Sn8CdMgTe10 (#83); r2SCAN meta-GGA; enthalpy of mixing ΔH_mix from the I4/m end members CdSn4Te5 and MgSn4Te5 0.523 meV/atom